{"compound": "Sc3Pd2Ag4", "space_group": "C2/c", "method": "r2SCAN", "computed band-gap energy [eV]": 0.00}
{"compound": "TiPtSi", "space_group": "Pnma", "method": "r2SCAN", "color coordinate L*": 77, "color coordinate a*": 1, "b* coordinate in CIELAB colour space": 1, "chroma C*": 1}
{"compound": "C39H31NO4S", "space_group": "P1", "method": "r2SCAN+rVV10 shifted to the HSE06 gap", "long-wavelength limit of the optical refractive index n_∞": 1.82, "electronic part of the relative permittivity (ε_el)": 3.30, "real part of the complex refractive index at 589 nm": 1.90, "long-wavelength Δn": 0.258, "birefringence at 589 nm": 0.332, "reciprocal dispersive power": 11}
{"compound": "ZrCo6As4", "space_group": "P-6m2", "method": "r2SCAN", "D(E_F) [per eV per atom]": 0.33}
{"compound": "Cs3Pr2HoSe6", "space_group": "C2/m", "method": "r2SCAN+rVV10", "mean atomic volume [Å³/atom]": 33.7}
{"compound": "BaNd2CoS5", "space_group": "I4/mcm", "method": "r2SCAN", "average spin moment per Co atom including induced moments [μ_B]": 3}
{"compound": "LaPtAg", "space_group": "Cmcm", "method": "r2SCAN", "partial DOS of La 5d states at E_F per eV and La atom": 0.77, "partial DOS of La 4f states at E_F per eV and La atom": 0.083, "partial DOS of Pt 5d states at E_F per eV and Pt atom": 0.15, "partial DOS of Ag 4d states at E_F per eV and Ag atom": 0.023}
{"compound": "Ti4Mn3Au", "space_group": "P4/mmm", "method": "r2SCAN", "computed band gap with SOC [eV]": 0.00}
{"compound": "CH4N3Rb", "space_group": "Pnma", "method": "r2SCAN+rVV10", "average Bader charge of Rb [e]": 0.85, "average Bader charge of C [e]": 1.58, "average Bader charge of N [e]": -1.34, "average Bader charge of H [e]": 0.40}
{"compound": "Li2AgBiF6", "space_group": "R3", "method": "HSE06", "computed band-gap energy [eV]": 5.32}
{"compound": "MgFeP", "space_group": "P4/nmm", "method": "r2SCAN", "formation energy from the elements [eV/atom]": -0.53}
{"compound": "Ba2CoCl6", "space_group": "P2_1/c", "method": "HSE06", "computed band-gap energy [eV]": 4.28}